First-principles data

Al4GeHfO10 in Amm2, at 10 GPa; HSE06; a: 9.683 Å; unit cell dimension b: 3.547 Å; lattice parameter c: 9.277 Å; density: 5.410 g/cc; average nearest-neighbor distance ⟨d<sub>NN</sub>⟩: 1.825 Å; shortest Al–neighbor distance in the first coordination shell: 1.771 Å
NiCo<sub>2</sub>Si<sub>3</sub> in C2/m; rVV10; electronic density of states near the Fermi level (within about 0.2 eV): 0.584 states/eV per atom
CsI<sub>2</sub> in C2/m, +2% biaxial strain parallel to (100); r2SCAN; cell volume per atom: 57 A^3/atom
In<sub>3</sub>PtLa in I4mm, +2% biaxial strain parallel to (001); optB88-vdW; theoretical energy band gap: 0.0 eV
Mg2Pb2SnS5 in R3m, at 1 GPa; HSE06; theoretical energy band gap: 0.7 eV
RhNi<sub>3</sub> in Pm-3m; SCAN; electronic density of states near the Fermi level (within about 0.2 eV): 1.146 states/eV per atom; avg. Fermi velocity v<sub>F</sub>: 3.157 10⁵ m/s; near-E<sub>F</sub> spin polarization: -64.79 %; largest atomic spin magnetic moment: 0.939 Bohr magnetons
FeS in P4/nmm, uniaxial strain ∥ [100]: +1%; HISS; electronic density of states near the Fermi level (within about 0.2 eV): 0.298 states/eV per atom; avg. Fermi velocity v<sub>F</sub>: 4.816 10⁵ m/s
SiGeS<sub>2</sub>Se<sub>2</sub> in P1; PBE0; highest Gamma-point phonon wavenumber of the calculated cell: 538.3 cm-1; ΔE<sub>mix</sub> vs. Cc GeSSe and Cc SiSSe: -4.010 meV per atom
PtAg in P63/mmc; revTPSS; cell volume per atom: 16 A^3/atom
BaSr5Si2O10 in Fmm2, -1.2% biaxial strain in the (001) plane; r2SCAN; a: 9.707 Å; unit cell dimension b: 10.72 Å; lattice parameter c: 10.06 Å; density: 5.020 g/cc; average nearest-neighbor distance ⟨d<sub>NN</sub>⟩: 2.031 Å; shortest Si–neighbor distance in the first coordination shell: 1.625 Å
BaAu2Sn2 in I4/mmm; PET-OMAD-S (machine-learned potential); formation energy from the elements: -0.6 eV per atom
In<sub>3</sub>PAsN in Imm2; PET-MAD-S 1.6 (machine-learned potential); formation energy from the elements: -0.2 eV per atom
OsBeSi in I4mm; PET-OMat-S (machine-learned potential); elastic stiffness constant C<sub>44</sub>: 199.7 GPa; ν<sub>H</sub>: 0.212; polycrystalline longitudinal sound velocity: 6.552 km/s; transverse elastic wave velocity in the polycrystal: 3.960 km/s; Debye temperature (elastic): 577.6 K
Zn<sub>3</sub>HgS<sub>2</sub>Se<sub>2</sub> in Pm, uniaxial strain ∥ [100]: +1%; Stillinger-Weber (force field); cell volume per atom: 23 A^3/atom
AlGa<sub>4</sub>As<sub>5</sub> in Imm2; r2SCAN; a: 4.011 Å; unit cell dimension b: 20.05 Å; lattice parameter c: 5.667 Å; density: 4.960 g/cc; average nearest-neighbor distance ⟨d<sub>NN</sub>⟩: 2.453 Å
PtZrBa<sub>2</sub>O<sub>6</sub> in Fm-3m; r2SCAN (remark: doubtful); conduction-band effective mass: 0.42 m_e
Pt<sub>2</sub>IBr<sub>3</sub> in P1, ε<sub>biax</sub> = -3% in the (001) plane, all other strains zero; LDA; theoretical energy band gap: 1.0 eV
MgO<sub>2</sub> in Pa-3, -3% biaxial strain parallel to (001); optB88-vdW; cell volume per atom: 9 A^3/atom
TiNaKF<sub>6</sub> in P312, +2% biaxial strain parallel to (10-10); LDA; cell volume per atom: 15 A^3/atom
ZnCdSeTe in P3m1, -3% biaxial strain parallel to (0001); HSE06; lowest ω<sub>opt</sub>(Γ) (< 0 if imaginary): 24.58 cm-1
BaBe2N2 in I4/mcm; PBEsol; elastic stiffness constant C<sub>33</sub>: 140.1 GPa; elastic stiffness constant C<sub>44</sub>: 39.53 GPa; ν<sub>H</sub>: 0.252; polycrystalline longitudinal sound velocity: 6.379 km/s; transverse elastic wave velocity in the polycrystal: 3.673 km/s; Debye temperature (elastic): 514.3 K
Al<sub>2</sub>TaHf<sub>3</sub> in P-3m1; r2SCAN+SOC; electronic density of states near the Fermi level (within about 0.4 eV): 0.744 states/eV per atom
SnAu<sub>2</sub>Sc<sub>2</sub>Ge in P-4m2; PET-OMat-S (machine-learned potential); mean κ<sub>lat</sub> (T = 300 K): 7.225 W/(m·K); lattice contribution to the thermal conductivity normal to the c axis at 300 K: 7.272 W/(m·K); c-axis phonon thermal conductivity κ<sub>ph</sub> at T = 300 K: 7.130 W/(m·K); lattice thermal conductivity (κ<sub>xx</sub> + κ<sub>yy</sub> + κ<sub>zz</sub>)/3 at 300 K with one isotope per element: 7.259 W/(m·K)
Ag<sub>2</sub>La<sub>2</sub>Mg<sub>2</sub>Si<sub>3</sub>Ge in C2; PBEsol (remark: without LO-TO splitting); highest optical phonon frequency at Γ: 414 cm-1
MgCa<sub>2</sub>BaO in P4/mmm; PBEsol; formation energy from the elements: -1.1 eV per atom
Hg<sub>3</sub>PbS<sub>4</sub> in I-42m; r2SCAN (remark: without LO-TO splitting); highest optical phonon frequency at Γ: 269 cm-1
NaCl-type BaSe; AM05; theoretical lowest direct band-gap energy E<sub>dir</sub>: 2.475 eV [measured: smallest direct gap 3.66 eV (NaCl structure, 2 K, at X)]
KTlS in P3m1; r2SCAN; density: 4.761 g/cc; average nearest-neighbor distance ⟨d<sub>NN</sub>⟩: 2.928 Å; a: 4.255 Å; lattice parameter c: 6.130 Å; mean K-site bond distance (CN = 3): 3.066 Å
CdZn<sub>2</sub>MgTe<sub>4</sub> in Pm; PET-MAD-S 1.6 (machine-learned potential); lowest ω<sub>opt</sub>(Γ) (< 0 if imaginary): 39.00 cm-1
MoNaCsCl<sub>6</sub> in P312, -1.2% biaxial strain parallel to (0001); r2SCAN; lowest ω<sub>opt</sub>(Γ) (< 0 if imaginary): 19.35 cm-1
Ga<sub>3</sub>Co<sub>2</sub>Mn in P4/mmm, ε<sub>biax</sub> = -3.6% in the (110) plane, all other strains zero; PBEsol; net magnetic moment μ: 0.4 Bohr magnetons per atom
Sr3SeO6 in R-3, on the lattice of Ba3SeO6; HSE06; theoretical energy band gap: 3.6 eV